At the derived from G0W0@HSE06 level, CsGa3Te8Cl12 (space group Pm) (start: HSE06) shows an E_g(G0W0) − E_g(HSE06) of 0.99 eV.
According to derived from G0W0@HSE06, Na3CdOF3 (space group P4/mmm) has an E_g(G0W0) − E_g(HSE06) of 1.24 eV.
According to derived from G0W0@HSE06, Na4CdO3 (space group Cc) has an E_g(G0W0) − E_g(HSE06) of 1.27 eV.
At the derived from G0W0@HSE06 level, CsK4BaMg8Ga8(NO)F48·2H2O (space group P1) shows an E_g(G0W0) − E_g(HSE06) of 3.98 eV.
At the derived from spin-polarised G0W0@HSE06 level, AgCO2F2 (space group P2_1/c) (start: HSE06) shows an E_g(G0W0) − E_g(HSE06) of 1.34 eV.
According to derived from G0W0@HSE06, Na3Cd4VS8 (space group P-4) (start: HSE06) has an E_g(G0W0) − E_g(HSE06) of 0.55 eV.
At the derived from G0W0@HSE06 level, PbCd5O2(OH)6F4 (space group P1) shows an E_g(G0W0) − E_g(HSE06) of 1.06 eV.
At the derived from G0W0@HSE06 level, K2Pt3TiI6Cl6 (space group C2/m) (start: HSE06) shows an E_g(G0W0) − E_g(HSE06) of 1.00 eV.
At the derived from G0W0@HSE06 level, PtSO4 (space group Im-3m) (start: HSE06) shows an E_g(G0W0) − E_g(HSE06) of 1.97 eV.
At the derived from G0W0@HSE06 level, Na3Cd4SbS8 (space group P-43m) (start: HSE06) shows an E_g(G0W0) − E_g(HSE06) of 0.68 eV.
At the derived from G0W0@HSE06 level, YAl3N4 (space group Cm) shows an E_g(G0W0) − E_g(HSE06) of 0.71 eV.